DFT results

With r2SCAN, we obtain for NbGeSb (#129) a density ρ of 8.30 g/cc, an energy relative to competing phases of -47 meV atom⁻¹ and a density of states at the Fermi level of 0.24 per eV per atom. Calculations on LiCuH2 (#166) with r2SCAN yield a density ρ of 3.39 g/cc. With r2SCAN, we obtain for YbPdPb (#189) a density ρ of 11.86 g/cc, an energy relative to competing phases of -56 meV atom⁻¹ and a cohesive energy per atom of 3.72 eV atom⁻¹. Calculations on YPdP (P63/mmc) with r2SCAN yield a density ρ of 6.66 g/cc, an energy relative to competing phases of 7 meV atom⁻¹, a cohesive energy per atom of 5.25 eV atom⁻¹ and a density of states at the Fermi level of 0.33 per eV per atom.